TaMo2MnRu2 [I4/mmm]; r²SCAN; calculated bandgap energy: 0.00 eV
V2RhPd2 (001) surface [I4/mmm], 9.4 Å thick film; vdW-DF3-opt1; workfunction: 4.65 eV
Na3GaI4 [I4/mmm]; r²SCAN; ΔE_f: -1.30 eV per atom
ordered Hf1.5Ti1.5In [Pmm2]; PBEsol; mean atomic volume: 19.4 Å^3/atom
TiTaCo2Al4 [Pmm2], point defect Va_{Ti}⁰, 32-site supercell; HSE06; N(E) within ~0.4 eV of E_F: 0.391 states/eV per atom
HfTiMoNi [P4mm], (110) surface, 6.7 Å film; optPBE-vdW; workfunction: 4.40 eV
In4Ga3P3As4 [Cm]; HSE06; calculated largest spacing between adjacent energy levels near the Fermi level: 0.689 eV; calculated gap between the highest occupied and lowest unoccupied levels: 0.689 eV
Li8O2BrCl3 [Amm2]; PBEsol+D3; ΔE_f: -2.00 eV per atom
HfTa3Mn8 [P3m1], point defect Co_{Mn} (site 4 of 4), 12.5% Co doping; r²SCAN; largest local magnetic moment (spin contribution): 2.632 μ_B
Sc4Ge2O [I4/mmm]; r2SCAN+rVV10; calculated bandgap energy: 0.00 eV
Au2Cu3InSn6 [Cm], point defect Va_{Cu}⁰ (next to 1 Au, 1 Cu and 6 Sn), 36-atom cell, chemical potentials of the pure elements; BEEF-vdW (remark: doubtful: it includes the strain energy of another functional's geometry); defect formation enthalpy ΔH_f: 0.07 eV
Ca4Bi2O [I4/mmm]; PBEsol; calculated bandgap energy: 0.73 eV
CsCuF3 [P4/mbm]; PBEsol+DMFT; maximum dynamically screened moment of a d shell in the paramagnetic state: 0.963 μ_B; maximum equal-time d-shell moment: 0.985 μ_B
CsPO2H2 [Pnma], Sb substituting for P, 1 in 8; AM05 (remark: doubtful: it includes the strain energy of another functional's geometry); substitutional energy: 4.16 eV
VSn3S4Te4 [P3m1], point defect As_{S} (site 4 of 4), 1/12 substitution; rVV10 (remark: doubtful: the cells may differ in a second way, such as a distortion that only some of them made, so their differences needn't come from the stated change); N(E) within ~0.4 eV of E_F: 0.562 states/eV per atom; spin polarization around the Fermi energy: 22.23 %; net magnetic moment of the simulation cell (spin only): 3.58 μ_B; largest local magnetic moment (spin contribution): 1.379 μ_B
ordered PbSe0.8Te0.2 [I4/mmm]; WC; calculated direct band gap: 0.228 eV
K2AgCoH6 (11-20) surface [P-3m1], 11.2 Å thick film; HISS; E_vac − E_VBM: 5.17 eV
CuAgZnSnS4 [I-4]; r²SCAN; Hill shear modulus: 23.86 GPa; polycrystalline Young's modulus (Hill): 64.27 GPa; energy of mixing ΔE_mix (reference states: Cu2ZnSnS4 and Ag2ZnSnS4, both in space group I-42m): 5.882 meV/atom; polycrystalline Poisson's ratio ν (Hill average): 0.347; polycrystalline longitudinal sound velocity: 4.645 km s⁻¹; transverse elastic wave velocity in the polycrystal: 2.250 km s⁻¹
Sr2Au3Ag (010) surface [Cm], 9.4 Å thick film; v2-sregTM; workfunction: 3.47 eV
HfPdAgIn [F-43m], (110) surface, 9.3 Å film; PBEsol; calculated bandgap energy: 0.00 eV
Sr2PdCuAs2 [P-6m2], point defect Cu_{Pd}⁰, 24-atom cell, chemical potentials of the pure elements; PBEsol (remark: doubtful); defect formation enthalpy ΔH_f: 0.46 eV
Sc4In2O [I4/mmm]; PBEsol; N(E) within ~0.2 eV of E_F: 0.542 states/eV per atom; Hill shear modulus: 34.64 GPa; polycrystalline Young's modulus (Hill): 91.37 GPa; stiffness matrix element C11: 163.8 GPa; stiffness matrix element C12: 57.20 GPa; stiffness matrix element C13: 42.21 GPa
Mg2AgGaS4 [I-42m], point defect Cl_{S}, 1/16 substitution; PBEsol (remark: doubtful: two programs disagree under PBEsol); net magnetic moment of the simulation cell (spin only): 0.923 μ_B; largest local magnetic moment (spin contribution): 0.280 μ_B
Sc4C2STe [Amm2]; HSE06; mean atomic volume: 16.6 Å^3/atom
Ni3Au2Zn3 [P-4m2]; PET-OMat-S (machine-learned potential); stiffness matrix element C44: 50.17 GPa; polycrystalline Poisson's ratio ν (Hill average): 0.373
Hf2PbC MAX phase (11-20) surface, 6.7 Å thick film; HSE06 (remark: doubtful: it includes the strain energy of another functional's geometry); γ_surf: 2.04 J/m^2
WRu3CoSi5 [P4mm]; r2SCAN+SOC; N(E) within ~0.4 eV of E_F: 0.438 states/eV per atom
Mg2LaY2 (001) surface [Cmcm], 11.0 Å thick film; vdW-DF-C09; workfunction: 2.71 eV
K2SrNiN6O12 [Fm-3]; r²SCAN; lattice parameter a: 10.43 Å; vs experiment: a = 10.49 Å
ZnIn2SnSb4 (100) surface [I-42m], 16.0 Å thick film; r²SCAN; E_vac − E_VBM: 5.06 eV
ZnSn3Te4 [P4/mmm]; v2-sregTM; calculated bandgap energy: 0.00 eV
TiSiO4 [I41md]; SCAN; effective mass of electrons: 2.18 mₑ